DFT results

Calculations on brookite TiO2 with 3 Ce for Ti in 8 formula units (one quasi-random cell, stress-free, space group P1) with HSE06 on r2SCAN+rVV10 geometries (remark: not checked against measurements; the brookite cell is partly reconstructed; the brookite cell's phonons weren't tested) yield a computed band gap of 3.4 eV.
Calculations on polar orthorhombic (Pca21) Hf0.5Zr0.5O2 with Ca on 3.12% of the cation sites and compensating vacancies on 1.56% of the O sites ((111) film at +2% biaxial strain, one quasi-random Zr16Hf15CaO63 cell, uniform polarization reversal through the tetragonal structure) with HSE06 on r2SCAN+rVV10 geometries (remark: the tetragonal structure is no minimum here, so the path may pass by others) yield a computed band gap (at the transition state) of 5.5 eV.
Calculations on antipolar o-Hf0.5Zr0.5O2 (Pbca) with 6.25% Er cation substitution compensated by 1.56% vacancies on the O sublattice (stress-free, one quasi-random Hf15Zr15Er2O63 cell) with HSE06 on r2SCAN+rVV10 geometries (remark: not checked against measurements; 4f levels left out) yield a computed band gap (counting any defect levels) of 5.0 eV.
Calculations on Zr-doped rutile TiO2 (1 Zr replacing Ti in 8 formula units) ((110) film clamped to the lattice of IrO2, space group P1) with DD-PBE0 on r2SCAN+rVV10 geometries (remark: not checked against measurements; for one orientation of the dopants) yield a computed band gap of 3.3 eV.